Computed values

We ran DFT (r2SCAN) on neutral Ca on the Y site in cubic CaNa3Se4Y (P-43m, cubic) (36-atom cell) and found that its total magnetization of the cell is 0.996 μ_B and its max. atomic spin moment ms is 0.083 μ_B.
We ran DFT (PBE) on neutral Ga on the As site in orthorhombic Al3As2Ga2P3 (Imm2, orthorhombic) (30-atom cell) (remark: doubtful: the moment doesn't fit the electron count, so bands are partly filled on this k-mesh) and found that its total magnetization of the cell is 1.652 μ_B and its max. atomic spin moment ms is 0.268 μ_B.
We ran r²SCAN+D3(BJ)-ATM on Sb substituting for Mo (site 2 of 2) in Mo3WS8 (Imm2) (1 in 6) (remark: doubtful) and found that its total magnetization of the cell is 0.092 μ_B and its max. atomic spin moment ms is 0.021 μ_B.
When a neutral Zn vacancy (site 2 of 2) in HgZn2S3 (P63mc) (36-atom cell) is calculated with DFT (PBE) (remark: doubtful: the moment doesn't fit the electron count, so bands are partly filled on this k-mesh), the total magnetization of the cell is 0.749 μ_B and the max. atomic spin moment ms is 0.078 μ_B.
When O substituting for N (next to 3 Si) in Ge3Si3N8 (P-6) (1 in 16) is calculated with DFT (PBE) (remark: doubtful), the total magnetization of the cell is 0.499 μ_B and the max. atomic spin moment ms is 0.013 μ_B.
When a Sn-for-Sb substitution (site 1 of 2) in a sheet of Bi2Sb4Se3Te6 (12.5% Sn) is calculated with AM05 (remark: doubtful), the total magnetization of the cell is 0.119 μ_B and the max. atomic spin moment ms is 0.019 μ_B.
We ran DFT (PBEsol) on a neutral Mg vacancy defect (site 3 of 3) in trigonal MgO2Zn (P3m1, trigonal) (36-atom cell) (remark: doubtful: the moment doesn't fit the electron count, so bands are partly filled on this k-mesh) and found that its total magnetization of the cell is 1.821 μ_B and its max. atomic spin moment ms is 0.305 μ_B.
We ran DFT (PBEsol) on a Cd-for-Al substitution in cubic AlV3 (Pm-3n, cubic) (1 in 8) (remark: doubtful) and found that its total magnetization of the cell is 0.001 μ_B.
When a neutral N vacancy defect (site 1 of 4) in α-silicon nitride (28-atom cell) is calculated with BLYP, the total magnetization of the cell is 1 μ_B and the max. atomic spin moment ms is 0.363 μ_B.
We ran DFT (PBEsol) on a Mg-for-Na substitution (site 1 of 3) in orthorhombic BrCl3Na4 (Immm, orthorhombic) (under -0.75% of biaxial strain in the (100) plane, 25% Mg) (remark: doubtful) and found that its total magnetization of the cell is 0.113 μ_B and its max. atomic spin moment ms is 0.019 μ_B.
We ran DFT (PBE) on a neutral Si vacancy defect in FeSi-type cobalt monosilicide (32-atom cell) (remark: doubtful: the moment doesn't fit the electron count, so bands are partly filled on this k-mesh) and found that its total magnetization of the cell is 3.573 μ_B and its max. atomic spin moment ms is 0.378 μ_B.
We ran SCAN on a Se-for-Br substitution (6-fold site) in tetragonal Br8Li6V (I4/mmm, tetragonal) (1 in 16) and found that its total magnetization of the cell is 5 μ_B and its max. atomic spin moment ms is 2.333 μ_B.
We ran vdW-DF-cx on a neutral Mg interstitial in trigonal MgSSeZn (P3m1, trigonal) (48-atom cell) and found that its total magnetization of the cell is 0.000 μ_B and its max. atomic spin moment ms is 0.000 μ_B.
When a neutral Ge vacancy defect (site 1 of 2) in monoclinic Ge2N8Si3Sn (Pm, monoclinic) (28-atom cell) is calculated with DFT (PBE), the total magnetization of the cell is 4 μ_B and the max. atomic spin moment ms is 0.673 μ_B.
When Te substituting for Br in Na4PBr (R-3m) (1 in 4) is calculated with DFT (PBEsol) (remark: doubtful: the moment doesn't fit the electron count, so bands are partly filled on this k-mesh), the total magnetization of the cell is 0.778 μ_B and the max. atomic spin moment ms is 0.077 μ_B.
We ran PW91 on a P-for-O substitution (3-fold site) in hexagonal GaInO3 (P6_3/mmc, hexagonal) (1 in 18) and found that its total magnetization of the cell is 1 μ_B and its max. atomic spin moment ms is 0.617 μ_B.